Relaxed structures from a DFT study of O on C's site at the Si core of the Lomer edge dislocation in SiC (F-43m)

They can include metastable forms and reference structures, such as a clean host or a free molecule. Learned potentials proposed many of the starting structures, and made any amorphous part.

The defect in the dipole's cell (C279OSi280, net moment 0.1 μB), relaxed in r2SCAN:
560
Lattice="15.3561 -15.482 -1.5404 15.3562 15.482 1.5401 0 0 12.3218" pbc="T T T"
Si 15.312 -13.819 0
C 16.968 -12.726 0
C 13.914 -12.65 0
Si 15.75 -9.397 0
Si 18.83 -9.445 0
Si 12.738 -9.319 0
Si 9.73 -9.214 0
C 20.433 -8.356 0
C 14.275 -8.263 0
C 17.315 -8.307 0
C 8.187 -8.194 0
C 11.265 -8.203 0
Si 6.565 -5.198 0.001
Si 9.821 -5.203 0
Si 12.747 -5.077 0
Si 15.741 -4.992 0.001
Si 18.823 -4.951 0
Si 21.965 -4.883 0
Si 25.118 -4.882 0
O 8.184 -4.177 -0.002
C 5.186 -4.046 -0.001
C 11.193 -4.044 -0.001
C 14.164 -3.905 0.001
C 17.218 -3.861 0
C 20.341 -3.793 0
C 26.746 -3.791 0
C 23.543 -3.694 0
Si 7.045 -1.028 0
Si 9.34 -1.03 -0.002
Si 4.174 -0.676 0
Si 12.206 -0.68 0
Si 1.121 -0.581 0.001
Si 15.258 -0.585 0
Si 18.356 -0.518 0
Si 28.729 -0.515 0
Si 21.55 -0.367 0
Si 25.534 -0.365 0
C 15.064 -14.905 1.541
Si 14.073 -11.562 1.541
Si 17.124 -11.631 1.54
C 18.761 -10.564 1.541
C 15.664 -10.489 1.54
C 12.675 -10.371 1.54
Si 8.188 -7.193 1.541
Si 11.277 -7.183 1.534
Si 14.292 -7.196 1.542
Si 17.329 -7.193 1.54
Si 20.437 -7.204 1.541
Si 23.542 -7.209 1.54
C 6.662 -6.152 1.531
C 9.713 -6.152 1.532
C 12.776 -6.115 1.54
C 15.79 -6.083 1.54
C 18.869 -6.077 1.541
C 21.989 -6.038 1.54
Si 5.236 -3.017 1.549
Si 11.145 -3.016 1.547
Si 14.052 -2.82 1.545
Si 17.102 -2.757 1.54
Si 20.257 -2.667 1.541
Si 26.827 -2.667 1.54
Si 23.54 -2.538 1.54
C 6.77 -2.069 1.517
C 9.608 -2.07 1.517
C 3.928 -1.759 1.542
C 12.452 -1.76 1.542
C 15.472 -1.671 1.54
C 18.564 -1.612 1.541
C 28.526 -1.61 1.54
C 21.773 -1.481 1.54
C 25.314 -1.48 1.54
Si 6.238 1.436 1.541
Si 10.14 1.436 1.538
Si 3.046 1.598 1.541
Si 13.329 1.6 1.541
Si 16.417 1.664 1.54
Si 19.437 1.758 1.541
Si 27.647 1.759 1.54
Si 22.253 2.084 1.54
Si 24.831 2.084 1.54
C 8.185 2.404 1.539
C 4.781 2.651 1.54
C 11.594 2.652 1.539
C 14.763 2.758 1.539
C 17.816 2.833 1.541
C 20.701 3.05 1.54
C 26.385 3.05 1.54
C 23.542 3.323 1.54
Si 6.622 5.944 1.541
Si 9.751 5.944 1.54
Si 12.9 6.038 1.54
Si 15.981 6.085 1.54
Si 18.992 6.162 1.54
Si 22.001 6.269 1.54
C 8.187 7.108 1.54
C 11.297 7.127 1.54
C 14.416 7.178 1.54
C 17.455 7.22 1.541
C 20.466 7.28 1.54
Si 18.986 10.405 1.54
Si 12.906 10.532 1.54
Si 15.994 10.492 1.541
C 14.515 11.623 1.54
C 17.57 11.578 1.541
Si 8.19 -3.128 1.644
Si 15.311 -13.819 3.081
C 16.968 -12.725 3.08
C 13.914 -12.65 3.081
Si 15.749 -9.397 3.081
Si 18.831 -9.445 3.081
Si 12.738 -9.316 3.079
Si 9.727 -9.208 3.08
C 20.433 -8.357 3.081
C 14.276 -8.263 3.08
C 17.315 -8.307 3.081
C 8.187 -8.189 3.079
C 11.263 -8.197 3.076
Si 6.642 -5.162 3.093
Si 9.736 -5.162 3.093
Si 12.747 -5.073 3.084
Si 15.738 -4.991 3.082
Si 18.825 -4.951 3.081
Si 21.965 -4.883 3.081
Si 25.117 -4.882 3.081
C 8.189 -4.19 3.086
C 5.178 -4.06 3.081
C 11.2 -4.06 3.081
C 14.17 -3.907 3.081
C 17.219 -3.861 3.081
C 20.342 -3.793 3.081
C 26.745 -3.791 3.081
C 23.543 -3.694 3.081
Si 7.042 -1.044 3.083
Si 9.337 -1.045 3.082
Si 4.172 -0.676 3.084
Si 12.211 -0.68 3.083
Si 1.121 -0.581 3.081
Si 15.255 -0.585 3.081
Si 18.358 -0.518 3.081
Si 28.729 -0.515 3.081
Si 21.549 -0.367 3.081
Si 25.534 -0.365 3.08
C 5.897 0.364 3.075
C 10.476 0.367 3.074
C 2.797 0.514 3.08
C 13.58 0.517 3.079
C 16.665 0.578 3.081
C 19.762 0.675 3.081
C 27.325 0.675 3.081
C 22.724 1.069 3.081
C 24.361 1.07 3.081
Si 8.186 3.578 3.08
Si 4.909 3.76 3.081
Si 11.467 3.758 3.08
Si 14.606 3.848 3.08
Si 17.656 3.918 3.081
Si 20.607 4.098 3.08
Si 26.478 4.1 3.08
Si 23.542 4.285 3.082
C 6.596 4.779 3.08
C 9.777 4.779 3.08
C 12.969 4.92 3.08
C 16.066 4.994 3.08
C 19.055 5.112 3.081
C 22.013 5.271 3.081
C 25.072 5.271 3.081
Si 11.293 8.276 3.08
Si 14.402 8.287 3.081
Si 17.439 8.285 3.082
Si 20.456 8.298 3.075
C 9.741 9.445 3.081
C 12.862 9.407 3.081
C 15.943 9.401 3.081
C 18.956 9.368 3.081
Si 14.63 12.724 3.081
Si 17.683 12.661 3.084
C 16.264 13.813 3.08
C 15.064 -14.904 4.621
Si 14.073 -11.561 4.62
Si 17.124 -11.631 4.621
C 18.762 -10.566 4.621
C 15.664 -10.489 4.621
C 12.674 -10.369 4.619
Si 8.188 -7.182 4.62
Si 11.277 -7.185 4.624
Si 14.293 -7.195 4.62
Si 17.33 -7.193 4.622
Si 20.437 -7.205 4.621
Si 23.543 -7.209 4.621
C 6.64 -6.175 4.622
C 9.735 -6.175 4.621
C 12.78 -6.118 4.621
C 15.792 -6.084 4.622
C 18.87 -6.078 4.621
C 21.989 -6.038 4.621
Si 8.19 -3.169 4.631
Si 5.245 -3.016 4.625
Si 11.134 -3.015 4.625
Si 14.05 -2.82 4.621
Si 17.102 -2.757 4.622
Si 20.257 -2.667 4.621
Si 26.827 -2.667 4.621
Si 23.54 -2.538 4.621
C 6.77 -2.053 4.619
C 9.607 -2.053 4.617
C 3.927 -1.76 4.621
C 12.452 -1.761 4.62
C 15.472 -1.671 4.622
C 18.565 -1.612 4.621
C 28.525 -1.61 4.621
C 21.773 -1.48 4.621
C 25.314 -1.479 4.621
Si 6.238 1.432 4.62
Si 10.138 1.433 4.621
Si 3.047 1.598 4.621
Si 13.328 1.6 4.62
Si 16.417 1.664 4.621
Si 19.437 1.759 4.621
Si 27.647 1.759 4.621
Si 22.253 2.084 4.621
Si 24.831 2.085 4.621
C 8.185 2.403 4.62
C 4.782 2.648 4.619
C 11.593 2.649 4.618
C 14.763 2.758 4.621
C 17.816 2.833 4.62
C 20.7 3.05 4.621
C 26.385 3.05 4.621
C 23.542 3.323 4.621
Si 6.622 5.943 4.621
Si 9.75 5.943 4.621
Si 12.899 6.038 4.621
Si 15.981 6.085 4.62
Si 18.993 6.166 4.619
Si 22.003 6.274 4.62
C 8.187 7.107 4.621
C 11.297 7.127 4.621
C 14.415 7.177 4.621
C 17.455 7.22 4.62
C 20.467 7.286 4.617
Si 18.988 10.41 4.625
Si 12.906 10.533 4.621
Si 15.993 10.493 4.622
C 14.513 11.622 4.621
C 17.564 11.577 4.621
Si 15.311 -13.818 6.161
C 16.968 -12.725 6.161
C 13.914 -12.648 6.161
Si 15.751 -9.397 6.161
Si 18.83 -9.445 6.161
Si 12.739 -9.318 6.161
Si 9.73 -9.206 6.161
C 20.433 -8.357 6.161
C 14.278 -8.264 6.161
C 17.316 -8.308 6.161
C 8.187 -8.19 6.161
C 11.27 -8.205 6.161
Si 6.645 -5.161 6.161
Si 9.733 -5.161 6.161
Si 12.742 -5.072 6.161
Si 15.741 -4.991 6.162
Si 18.824 -4.951 6.161
Si 21.966 -4.883 6.161
Si 25.117 -4.881 6.161
C 8.188 -4.181 6.161
C 5.177 -4.059 6.161
C 11.2 -4.059 6.16
C 14.169 -3.907 6.161
C 17.22 -3.861 6.161
C 20.341 -3.793 6.161
C 26.745 -3.791 6.161
C 23.543 -3.694 6.161
Si 7.041 -1.039 6.16
Si 9.341 -1.041 6.159
Si 4.175 -0.676 6.161
Si 12.204 -0.679 6.161
Si 1.121 -0.581 6.162
Si 15.258 -0.584 6.161
Si 18.356 -0.518 6.161
Si 28.729 -0.514 6.161
Si 21.55 -0.366 6.162
Si 25.534 -0.365 6.161
C 5.898 0.372 6.161
C 10.479 0.372 6.16
C 2.797 0.514 6.161
C 13.578 0.515 6.16
C 16.667 0.579 6.161
C 19.761 0.675 6.162
C 27.324 0.676 6.162
C 22.724 1.07 6.161
C 24.361 1.07 6.161
Si 8.188 3.576 6.161
Si 4.91 3.758 6.161
Si 11.465 3.756 6.16
Si 14.607 3.848 6.161
Si 17.656 3.919 6.16
Si 20.607 4.101 6.161
Si 26.477 4.102 6.161
Si 23.542 4.288 6.16
C 6.596 4.778 6.161
C 9.777 4.778 6.16
C 12.968 4.918 6.16
C 16.066 4.995 6.161
C 19.055 5.113 6.159
C 22.013 5.274 6.16
C 25.072 5.274 6.16
Si 11.292 8.276 6.161
Si 14.401 8.287 6.161
Si 17.439 8.286 6.162
Si 20.455 8.296 6.164
C 9.741 9.445 6.161
C 12.861 9.407 6.161
C 15.941 9.4 6.161
C 18.951 9.365 6.161
Si 14.629 12.724 6.161
Si 17.685 12.661 6.162
C 16.264 13.813 6.161
C 15.064 -14.904 7.702
Si 14.073 -11.561 7.703
Si 17.124 -11.631 7.701
C 18.761 -10.564 7.702
C 15.664 -10.489 7.702
C 12.674 -10.369 7.703
Si 8.188 -7.182 7.702
Si 11.277 -7.185 7.698
Si 14.293 -7.195 7.702
Si 17.33 -7.193 7.701
Si 20.437 -7.204 7.702
Si 23.542 -7.209 7.701
C 6.641 -6.175 7.7
C 9.735 -6.175 7.7
C 12.78 -6.118 7.701
C 15.792 -6.084 7.701
C 18.87 -6.077 7.702
C 21.989 -6.038 7.701
Si 8.189 -3.169 7.691
Si 5.246 -3.015 7.696
Si 11.134 -3.015 7.695
Si 14.05 -2.82 7.702
Si 17.102 -2.757 7.7
Si 20.258 -2.667 7.702
Si 26.827 -2.667 7.701
Si 23.54 -2.538 7.701
C 6.771 -2.053 7.702
C 9.607 -2.053 7.702
C 3.928 -1.76 7.702
C 12.452 -1.76 7.702
C 15.472 -1.671 7.701
C 18.565 -1.612 7.702
C 28.526 -1.61 7.701
C 21.773 -1.481 7.701
C 25.314 -1.479 7.701
Si 6.24 1.432 7.702
Si 10.138 1.433 7.7
Si 3.046 1.598 7.701
Si 13.329 1.6 7.701
Si 16.417 1.665 7.701
Si 19.437 1.76 7.702
Si 27.647 1.76 7.701
Si 22.253 2.086 7.701
Si 24.831 2.086 7.701
C 8.185 2.403 7.702
C 4.782 2.648 7.704
C 11.593 2.65 7.702
C 14.763 2.758 7.7
C 17.816 2.834 7.702
C 20.701 3.052 7.701
C 26.384 3.052 7.701
C 23.542 3.325 7.701
Si 6.622 5.943 7.701
Si 9.75 5.943 7.701
Si 12.899 6.038 7.701
Si 15.98 6.085 7.701
Si 18.991 6.164 7.701
Si 22.001 6.276 7.701
C 8.187 7.107 7.701
C 11.296 7.127 7.701
C 14.414 7.177 7.701
C 17.453 7.219 7.702
C 20.461 7.278 7.701
Si 18.991 10.41 7.701
Si 12.905 10.533 7.701
Si 15.993 10.493 7.702
C 14.513 11.622 7.701
C 17.564 11.576 7.702
Si 15.311 -13.819 9.242
C 16.968 -12.725 9.242
C 13.914 -12.65 9.242
Si 15.749 -9.397 9.242
Si 18.83 -9.444 9.242
Si 12.738 -9.316 9.244
Si 9.727 -9.208 9.242
C 20.433 -8.356 9.241
C 14.276 -8.263 9.242
C 17.315 -8.306 9.242
C 8.187 -8.189 9.244
C 11.263 -8.197 9.246
Si 6.642 -5.162 9.228
Si 9.736 -5.161 9.228
Si 12.747 -5.073 9.238
Si 15.738 -4.991 9.241
Si 18.825 -4.951 9.242
Si 21.965 -4.883 9.241
Si 25.117 -4.882 9.241
C 8.189 -4.19 9.238
C 5.178 -4.06 9.24
C 11.2 -4.06 9.24
C 14.17 -3.907 9.241
C 17.219 -3.861 9.242
C 20.342 -3.793 9.242
C 26.745 -3.791 9.241
C 23.543 -3.694 9.242
Si 7.042 -1.044 9.237
Si 9.338 -1.044 9.237
Si 4.172 -0.676 9.239
Si 12.212 -0.679 9.239
Si 1.12 -0.581 9.241
Si 15.255 -0.585 9.241
Si 18.359 -0.518 9.242
Si 28.729 -0.514 9.242
Si 21.549 -0.366 9.241
Si 25.534 -0.365 9.241
C 5.897 0.364 9.248
C 10.476 0.367 9.248
C 2.797 0.514 9.242
C 13.58 0.517 9.241
C 16.666 0.578 9.242
C 19.762 0.675 9.241
C 27.325 0.676 9.241
C 22.724 1.07 9.241
C 24.361 1.07 9.241
Si 8.186 3.578 9.241
Si 4.909 3.76 9.242
Si 11.467 3.758 9.241
Si 14.606 3.848 9.241
Si 17.656 3.919 9.243
Si 20.607 4.101 9.242
Si 26.477 4.102 9.241
Si 23.542 4.288 9.242
C 6.596 4.779 9.241
C 9.777 4.779 9.241
C 12.969 4.92 9.241
C 16.065 4.994 9.242
C 19.055 5.114 9.244
C 22.013 5.274 9.242
C 25.072 5.274 9.242
Si 11.292 8.276 9.241
Si 14.401 8.287 9.241
Si 17.439 8.286 9.241
Si 20.455 8.297 9.239
C 9.741 9.445 9.242
C 12.861 9.407 9.241
C 15.94 9.4 9.241
C 18.952 9.365 9.241
Si 14.63 12.724 9.241
Si 17.684 12.661 9.241
C 16.264 13.813 9.241
Si 8.191 -3.125 10.677
C 15.065 -14.904 10.782
Si 14.073 -11.562 10.781
Si 17.124 -11.631 10.782
C 18.761 -10.564 10.782
C 15.664 -10.489 10.782
C 12.675 -10.371 10.782
Si 8.188 -7.193 10.781
Si 11.277 -7.183 10.788
Si 14.292 -7.196 10.78
Si 17.329 -7.193 10.783
Si 20.436 -7.204 10.781
Si 23.543 -7.209 10.782
C 6.662 -6.151 10.791
C 9.714 -6.152 10.789
C 12.777 -6.115 10.781
C 15.79 -6.083 10.783
C 18.869 -6.077 10.782
C 21.989 -6.038 10.782
Si 5.234 -3.017 10.772
Si 11.146 -3.016 10.773
Si 14.052 -2.82 10.778
Si 17.102 -2.757 10.783
Si 20.257 -2.667 10.781
Si 26.827 -2.667 10.782
Si 23.54 -2.538 10.782
C 6.769 -2.069 10.804
C 9.61 -2.069 10.802
C 3.928 -1.759 10.781
C 12.453 -1.76 10.779
C 15.472 -1.671 10.783
C 18.565 -1.612 10.781
C 28.526 -1.61 10.782
C 21.773 -1.481 10.782
C 25.315 -1.479 10.781
Si 6.237 1.436 10.782
Si 10.141 1.437 10.783
Si 3.047 1.598 10.782
Si 13.328 1.6 10.78
Si 16.418 1.664 10.782
Si 19.437 1.759 10.782
Si 27.647 1.759 10.782
Si 22.253 2.084 10.782
Si 24.831 2.085 10.781
C 8.185 2.404 10.782
C 4.781 2.651 10.782
C 11.594 2.652 10.781
C 14.763 2.758 10.782
C 17.816 2.833 10.782
C 20.7 3.05 10.782
C 26.385 3.05 10.781
C 23.542 3.323 10.781
Si 6.622 5.944 10.782
Si 9.751 5.944 10.781
Si 12.9 6.039 10.781
Si 15.981 6.085 10.782
Si 18.993 6.166 10.784
Si 22.003 6.274 10.782
C 8.187 7.108 10.782
C 11.297 7.127 10.781
C 14.416 7.178 10.782
C 17.455 7.221 10.782
C 20.467 7.286 10.786
Si 18.988 10.41 10.778
Si 12.906 10.533 10.782
Si 15.994 10.492 10.781
C 14.513 11.622 10.782
C 17.565 11.577 10.781
C 5.896 0.371 12.322
C 10.482 0.371 12.321
C 2.798 0.513 12.322
C 13.577 0.515 12.321
C 16.666 0.579 12.322
C 19.761 0.674 12.322
C 27.325 0.675 12.322
C 22.724 1.069 12.321
C 24.361 1.069 12.321
Si 8.188 3.578 12.322
Si 4.909 3.761 12.322
Si 11.466 3.759 12.321
Si 14.607 3.849 12.322
Si 17.656 3.918 12.322
Si 20.607 4.098 12.323
Si 26.478 4.1 12.322
Si 23.542 4.285 12.321
C 6.596 4.78 12.322
C 9.777 4.78 12.321
C 12.969 4.92 12.322
C 16.066 4.995 12.322
C 19.054 5.112 12.322
C 22.013 5.271 12.322
C 25.072 5.271 12.321
Si 11.293 8.276 12.322
Si 14.402 8.288 12.322
Si 17.44 8.285 12.321
Si 20.455 8.298 12.328
C 9.742 9.445 12.322
C 12.862 9.407 12.322
C 15.943 9.401 12.322
C 18.955 9.368 12.322
Si 14.63 12.724 12.322
Si 17.684 12.661 12.319
C 16.265 13.813 12.322
